Q: What does r2SCAN give for orthorhombic Pd2In [#62]?
A: The percent change of axes for 1 percent of volume (a) is 0.38, the percent change of axes for 1 percent of volume (b) is 0.32 and the percent change of axes for 1 percent of volume (c) is 0.30.

Task: estimate the r2SCAN result for tetragonal YZnSn2 [#129].
Answer: percent change of axes for 1 percent of volume (a) 0.27 and percent change of axes for 1 percent of volume (c) 0.46